Calculated properties

| compound | space group | case | method | remark | result |
|---|---|---|---|---|---|
| Fe2PBr | R-3m | at 9 GPa | LDA | doubtful | density of states within about 0.2 eV of the Fermi energy 0.585 states/eV per atom; spin polarization near the Fermi level -43.72 % |
| BiNbSe₄ | P2/m, monoclinic | +1.5% biaxial strain parallel to (100) | PBE+D3(BJ) | - | density of states within about 0.2 eV of the Fermi energy 0.208 states/eV per atom; strain energy per atom 3.730 meV/atom; mean biaxial stress (tension positive) 1.640 GPa |
| TaNb₃AsP₃ | Pmm2, orthorhombic | +1.5% [100] uniaxial strain, lateral dimensions fixed | PBEsol | doubtful | density of states within about 0.2 eV of the Fermi energy 0.117 states/eV per atom |
| Li₂MnCoAs₂ | P4̄m2, tetragonal | -1.2% biaxial strain parallel to (001) | PBE | doubtful | density of states within about 0.2 eV of the Fermi energy 0.589 states/eV per atom; spin polarization near the Fermi level 2.44 %; maximum local spin moment 2.544 μ_B; strain energy per atom 1.203 meV/atom; mean biaxial stress (tension positive) -1.197 GPa |
| Ti | P6/mmm, hexagonal | - | TPSS | - | density of states within about 0.2 eV of the Fermi energy 0.888 states/eV per atom; average Fermi velocity 2.270 10⁵ m/s |
| PbGe2C | P3m1 | - | r2SCAN | - | density of states within about 0.2 eV of the Fermi energy 0.436 states/eV per atom; average Fermi velocity 7.519 10⁵ m/s |
| TiNbSe₄ | R3̄m, rhombohedral | - | LDA | - | density of states within about 0.2 eV of the Fermi energy 0.779 states/eV per atom |
| AgCu₅Sn₂ | Pm, monoclinic | +1.5% [100] uniaxial strain, lateral dimensions fixed | LDA | - | density of states within about 0.2 eV of the Fermi energy 0.266 states/eV per atom; strain energy per atom 1.166 meV/atom; uniaxial stress (tension positive) 2.052 GPa |